First-principles data

dihafnium sulfide in P63/mmc, In_Hf, 1-in-16 replacement by HISS → density of states within about 0.4 eV of the Fermi level 0.252 states/eV per atom
Al3Pt2Y in P6/mmm by MS-PBEl → density of states within about 0.4 eV of the Fermi level 0.382 states/eV per atom
LaCuO3 in R-3c by HLE17 → density of states within about 0.4 eV of the Fermi level 0.277 states/eV per atom
Al2VTi3C2 in P-3m1, P_C (site 3 of 3), 25% P substitution by DFT (LDA) → density of states within about 0.4 eV of the Fermi level 0.521 states/eV per atom
InRh2Nb2 in I4/mmm by hybrid DFT (HSE06) (remark: doubtful: it relaxed to a cell whose proportions differ from the given one's by over 8%) → density of states within about 0.4 eV of the Fermi level 0.473 states/eV per atom
Al4Ga3AgCa2 in C222, Ge_Ga (4-fold site), 1-in-9 replacement by hybrid DFT (HSE06) → density of states within about 0.4 eV of the Fermi level 0.218 states/eV per atom
Sr3Ta2TiO9 in P-3m1 by TM → density of states within about 0.4 eV of the Fermi level 0.232 states/eV per atom
tantalum carbide in P-62m by rVV10 → density of states within about 0.4 eV of the Fermi level 0.577 states/eV per atom
In3Ir in P42/mnm, Tl_In (2-fold site), 1-in-24 replacement by DFT-PBEsol → density of states within about 0.4 eV of the Fermi level 0.313 states/eV per atom
InFeMn2N in P4/mmm by hybrid DFT (HSE06) → density of states within about 0.4 eV of the Fermi level 0.293 states/eV per atom, spin polarisation near the Fermi level -14.93 %, largest spin moment on one atom 3.637 μB
Sc4C2F3, sheet by r2SCAN-L → density of states within about 0.4 eV of the Fermi level 0.301 states/eV per atom
In3PSb2 in P-3m1, Ge_P, 1-in-4 replacement by optB86b-vdW → density of states within about 0.4 eV of the Fermi level 0.528 states/eV per atom
In3Ti9O2 in P-3m1, neutral V_O, 28 atoms per supercell by DFT-PBEsol → density of states within about 0.4 eV of the Fermi level 1.110 states/eV per atom
GaPt2Mg in P4/mmm by DFT (r2SCAN) → density of states within about 0.4 eV of the Fermi level 0.237 states/eV per atom
Ni2Y2Te in P-6m2 by GAM → density of states within about 0.4 eV of the Fermi level 0.861 states/eV per atom
Hf3Ta3NbC7 in P1, neutral Ta vacancy (site 3 of 3), 28-atom cell by rMS-RPBEl → density of states within about 0.4 eV of the Fermi level 0.223 states/eV per atom